Simulation summary

We ran optB88-vdW//rev-vdW-DF2 on CCCCHO* + O* → CCCCO* + OH* on Mo(110) (remark: the same calculation in rev-vdW-DF2 missed its lab check) and found that its activation barrier from the separately adsorbed reactants is 2.13 eV.
We ran rev-vdW-DF2 on the reaction Ru(acac)2(CO)2* + O* → Ru(CH3C(O)CHC(CH2)O)(acac)(CO)2* + OH* on Ru(10-15) (acac: acetylacetonate) (remark: this method missed its lab check; a lower path, on which other bonds change too, may exist) and found that its activation barrier from the separately adsorbed reactants is 1.36 eV.
We ran optB88-vdW//rev-vdW-DF2 on the reaction CCHCHCCCHO* + O* → CCHCHCCCO* + OH* on Ir(211) (remark: the same calculation in rev-vdW-DF2 missed its lab check) and found that its activation barrier from the separately adsorbed reactants is 1.69 eV.